Simulation summary

α-cristobalite SiO$_2$(101) at a single-silanol coverage of 4.9 groups/nm², etch step (*CH2)(*O)2SiF + CH3F(g) → (*CH2)(*O)SiF2 + *OCH3 (CH3F breaking the Si-O back bond; CH2 in place of one of the site's O neighbours), A$_{cell}$ = 1.63 nm²; HSE06-D3(BJ)//r2SCAN+rVV10 (remark: not checked against measurements); adsorption energy ΔE$_{ads}$ of the unreacted species (more negative = more strongly bound) -0.40 eV; energy change on forming the product from the separated reactants 0.95 eV; E(product) − E(separated reactants) at the best site found 0.40 eV
Si(100)-(2×1), with one NH2 and one H on each dimer, and every NH2 on the same side of the row, etch step (*Si)2(*SiH)Si(NH2) + HBr(g) → (*Si)2(*SiH)SiBr + NH3(g) (HBr replacing NH2), 1.18 nm² cell; rev-vdW-DF2//r2SCAN+rVV10 (remark: not checked against measurements; a proton is already shared or passed in the adsorbed state); adsorption energy ΔE$_{ads}$ of the unreacted species (more negative = more strongly bound) -1.06 eV
amorphous Al$_2$O$_3$ (7.2 F nm⁻²), ligand transfer F* + CCl4 → Cl* + CFCl3, which hands Cl to a top Al atom (originally bonded to 2 O and 2 F), 1.11 nm² slab cell; r2SCAN+rVV10 (remark: not checked against measurements; one patch of a glass that a learned potential made; the surface is metastable, as it has a lower form); adsorption energy E$_{ads}$ prior to reaction, with negative values for exothermic adsorption -0.60 eV; E$_{rxn}$, isolated reactants to isolated products -0.03 eV; energy of the adsorbed products relative to the separated reactants, before desorption -0.48 eV; E$_{des}$ of the gaseous product 0.45 eV
LiF(100), ligand transfer F* + HI → I* + HF, which hands I to a top Li atom (originally bonded to 5 F), 1.18 nm² cell; HSE06-D3(BJ)//r2SCAN+rVV10 (remark: not checked against measurements); adsorption energy E$_{ads}$ prior to reaction, with negative values for exothermic adsorption -0.38 eV
hydroxylated monoclinic HfO2(-111), with 2.3 terminal OH and 2.3 bridging OH per nm², reaction O-AlMe2* + H2O → O-AlMe(OH)* + CH4 (co-reactant's ligand exchange; following O-H* + AlMe3 → O-AlMe2* + CH4; the grafted Al is bonded to one O and one OH of the surface), 1.31 nm² cell; RPBE//r2SCAN+rVV10 (remark: not checked against measurements); binding energy of the reactant to the surface (negative if bound) -0.70 eV; E(separated products) − E(separated reactants) -2.18 eV; energy of reaction with all products still adsorbed, relative to the isolated reactants -1.99 eV; gaseous product desorption energy -0.19 eV
H-Ge(110) surface with each top Ge atom singly terminated, etch step (*Ge)(*GeH)2GeI + HI(g) → (*GeH)2GeI2 + *GeH (HI breaking the Ge-Ge back bond), A$_{cell}$ = 1.36 nm²; RPBE//r2SCAN+rVV10 (remark: not checked against measurements); adsorption energy ΔE$_{ads}$ of the unreacted species (more negative = more strongly bound) 0.05 eV
(0001)-oriented β-Si$_3$N$_4$ covered by OH and NH species at respective areal densities of 6.0 and 6.0 per nm², etch step (*N)2(*NH)SiF + HF(g) → (*N)(*NH)SiF2 + *NH (HF breaking the Si-N back bond (to *N)), A$_{cell}$ = 1.50 nm²; HSE06-D3(BJ)//r2SCAN+rVV10 with a ωB97M-V cluster correction (remark: not checked against measurements; the surface is metastable, as it has a lower form); adsorption energy ΔE$_{ads}$ of the unreacted species (more negative = more strongly bound) -0.54 eV
clean GaAs(001)-β2(2×4), reaction Si2H6(g) → SiH3* + SiH3* (dissociative adsorption) at the two atoms of one dimer (bare As and bare As), the dimer is a top one, 2.55 nm² cell; HSE06-D3(BJ)//r2SCAN+rVV10 (remark: not checked against measurements); E$_{ads}$ of the unreacted molecule (negative = bound) -0.74 eV; E(product) − E(separated reactants) 0.65 eV
adsorbate-free In$_{0.5}$Ga$_{0.5}$As(110), etch step HF(g) → F (on 1 Ga) + H (on 1 As) (HF splitting its H-F bond, starting over Ga and As), A$_{cell}$ = 1.46 nm²; RPBE//r2SCAN+rVV10 (remark: not checked against measurements; the alloy is an ordered stand-in); adsorption energy ΔE$_{ads}$ of the unreacted species (more negative = more strongly bound) -0.22 eV; energy change on forming the product from the separated reactants -0.33 eV; lowest-energy-product ΔE for the same dissociation, from separated reactants, bonding may differ from the equation -0.52 eV
OH-covered bixbyite In$_2$O$_3$(111), bridging OH site density 3.4 per nm², reaction O-InCl2* + H2O → O-InCl(OH)* + HCl (co-reactant's ligand exchange; following O-H* + InCl3 → O-InCl2* + HCl; the grafted In is bonded to one O and one OH of the surface), in-plane supercell area 1.78 nm²; rev-vdW-DF2//r2SCAN+rVV10 (remark: not checked against measurements); E$_{ads}$ of the unreacted molecule (negative = bound) -0.98 eV; energy of reaction between isolated reactants and isolated products 0.81 eV; E(adsorbed products) − E(separated reactants), before desorption 0.54 eV; product desorption energy 0.28 eV
AlN(10-10), with one OH on each top Al and one H on each top N, reaction O-H* + AlMe3 → O-AlMe2* + CH4 (first ligand exchange), 0.93 nm² cell; RPBE//r2SCAN+rVV10 (remark: not checked against measurements); binding energy of the reactant to the surface (negative if bound) -0.26 eV; E(separated products) − E(separated reactants) -2.10 eV; energy of reaction with all products still adsorbed, relative to the isolated reactants -2.02 eV; gaseous product desorption energy -0.09 eV
4H-SiC(11$\bar{2}$0) with hydrogen surface termination, reaction Al(CH3)3(g) + H* → Al(CH3)2* + CH4(g) (exchange with a surface group; the two bonds swap partners) at a surface Si atom, A$_{cell}$ = 1.07 nm²; HSE06-D3(BJ)//r2SCAN+rVV10 with a ωB97M-V cluster correction (remark: not checked against measurements); binding energy of the reactant to the surface (negative if bound) -0.73 eV; E(separated products) − E(separated reactants) -0.20 eV; energy of reaction with all products still adsorbed, relative to the isolated reactants -0.41 eV; gaseous product desorption energy 0.21 eV
adsorbate-free InAs(110), etch step *In + *AsH2 + HF(g) → *In-F + AsH3(g) (HF turning AsH2 into AsH3; once the site has reacted with 2 HF), A$_{cell}$ = 1.57 nm²; r2SCAN+rVV10 (remark: not checked against measurements); adsorption energy ΔE$_{ads}$ of the unreacted species (more negative = more strongly bound) -0.66 eV; E(separated products) − E(separated reactants) 0.52 eV; energy of the separated products relative to the separated reactants for the best site found 0.40 eV; reaction energy ΔE$_r$ (free reactants to adsorbed products, desorption excluded) -0.46 eV; desorption energy of the gas-phase product 0.98 eV
otherwise unpassivated InP(110) surface, reaction H2(g) + Cl* → H* + HCl(g) (exchange with a surface group; the molecule's H atom bonds to the surface group's Cl atom, and the rest of the molecule stays on the surface) at a surface In atom, H bonded to a neighbouring P, A = 1.47 nm² per cell; ωB97M-V//r2SCAN+rVV10 (remark: not checked against measurements; that state lies past the path's highest saddle); E$_{ads}$ of the unreacted molecule (negative = bound) -0.17 eV
LaCl3(10-10), ligand transfer Cl* + H(Me2amd) → Me2amd* + HCl (Me2amd = N,N'-dimethylacetamidinate), which hands Me2amd to a top La atom (originally bonded to 8 Cl), 1.96 nm² cell; ωB97M-V//r2SCAN+rVV10 (remark: not checked against measurements); adsorption energy E$_{ads}$ prior to reaction, with negative values for exothermic adsorption -1.56 eV; E$_{rxn}$, isolated reactants to isolated products 0.46 eV; energy of the adsorbed products relative to the separated reactants, before desorption 0.42 eV; E$_{des}$ of the gaseous product 0.04 eV
LaF$_3$(0001) surface, ligand transfer F* + AlCl(CH3)2 → CH3* + AlFCl(CH3), which hands CH3 to a top La atom (originally bonded to 9 F; already with 2 CH3 in place of as many F), 1.33 nm² slab cell; ωB97M-V//r2SCAN+rVV10 (remark: not checked against measurements); adsorption energy E$_{ads}$ prior to reaction, with negative values for exothermic adsorption -1.87 eV; energy of the adsorbed products relative to the separated reactants, before desorption -1.00 eV
otherwise uncovered GaP(110), reaction PH3(g) + Cl* → PH2* + HCl(g) (exchange with a surface group; the molecule's H atom bonds to the surface group's Cl atom, and the rest of the molecule stays on the surface) at a surface Ga atom, hydrogen attached to an adjacent phosphorus atom, in-plane cell area 1.25 nm²; r2SCAN+rVV10 (remark: not checked against measurements); binding energy of the reactant to the surface (negative if bound) -1.16 eV; E(separated products) − E(separated reactants) 0.99 eV; energy of reaction with all products still adsorbed, relative to the isolated reactants 0.55 eV; gaseous product desorption energy 0.44 eV
H-terminated Si$_{0.5}$Ge$_{0.5}$(100)-(2×1) with one H per dimer atom, etch step (*Si)GeF3 + HF(g) → *SiH + GeF4(g) (HF breaking the last Ge-Si back bond; once the site has reacted with 2 HF), Ge center with bond distances of 1.73, 1.75 and 1.75 Å to F and 2.39 Å to Si before reaction, 2.39 Å bond cleaved, 1.22 nm² simulation cell; r2SCAN+rVV10 (remark: not checked against measurements; one random arrangement of the alloy); adsorption energy ΔE$_{ads}$ of the unreacted species (more negative = more strongly bound) -0.46 eV
clean 2×1 surface of pseudomorphic Ge$_{0.875}$Sn$_{0.125}$(001) with the Ge in-plane lattice parameter (in-plane strain −1.9%), reaction SiH3CH3(g) → SiH2CH3* + H* (dissociative adsorption) at the two atoms of one dimer (bare Ge and bare Ge), in-plane supercell area 2.56 nm²; RPBE//r2SCAN+rVV10 (remark: not checked against measurements; one random arrangement of the alloy); E$_{ads}$ of the unreacted molecule (negative = bound) 0.18 eV; E(product) − E(separated reactants) -0.63 eV
clean (110) face of GaSb, reaction As(CH3)3(g) → As(CH3)2* + CH3* (dissociative adsorption; As(CH3)2 goes to the Sb atom and CH3 to the Ga atom) at two bonded surface atoms (bare Ga and bare Sb), in-plane supercell area 1.58 nm²; HSE06-D3(BJ)//r2SCAN+rVV10 (remark: not checked against measurements); E$_{ads}$ of the unreacted molecule (negative = bound) -1.38 eV; E(product, best site found) − E(separated reactants) -1.32 eV
bare anatase TiO$_2$(101) surface, etch step NF3(g) → F (on 1 Ti) + F (on 2 Ti) + NF (on 1 O), which frees NOF, with the surface's Ti-O and Ti-O parted (NF3 breaking its N-F bond), 1.16 nm² slab cell; RPBE//r2SCAN+rVV10 (remark: not checked against measurements); adsorption energy E$_{ads}$ prior to reaction, with negative values for exothermic adsorption 0.20 eV; energy of the product relative to the separated reactants -3.31 eV
fluorinated hexagonal wurtzite (P6_3mc) ZnO(10$\bar{1}$0) with 11.9 F/nm², ligand transfer F* + MoO2Cl2 → Cl* + MoO2FCl, which hands Cl to a top Zn atom (originally bonded to 4 F and 1 O), 1.34 nm² slab cell; r2SCAN+rVV10 (remark: not checked against measurements; other bonds change too; the surface is metastable, as it has a lower form); adsorption energy E$_{ads}$ prior to reaction, with negative values for exothermic adsorption -0.96 eV; E$_{rxn}$, isolated reactants to isolated products -0.49 eV; energy of the adsorbed products relative to the separated reactants, before desorption -0.56 eV
ZnF$_2$(110) surface, ligand transfer F* + SnCl4 → Cl* + SnFCl3, which hands Cl to a top Zn atom (originally bonded to 5 F), 1.65 nm² slab cell; rev-vdW-DF2//r2SCAN+rVV10 (remark: not checked against measurements); adsorption energy E$_{ads}$ prior to reaction, with negative values for exothermic adsorption -0.97 eV; energy of the adsorbed products relative to the separated reactants, before desorption -1.24 eV; reaction energy from the separated reactants to the separated products, in the surface's lowest form found 0.04 eV
α-AlF$_3$(01$\bar{1}$2) with one extra AlF$_3$ formula unit, ligand transfer F* + Ga(NMe2)3 → NMe2* + GaF(NMe2)2, which hands NMe2 to the added Al atom (originally bonded to 5 F), 1.92 nm² slab cell; r2SCAN+rVV10 (remark: not checked against measurements); adsorption energy E$_{ads}$ prior to reaction, with negative values for exothermic adsorption -2.31 eV; energy of the adsorbed products relative to the separated reactants, before desorption -2.28 eV; reaction energy from the separated reactants to the separated products, in the surface's lowest form found -0.37 eV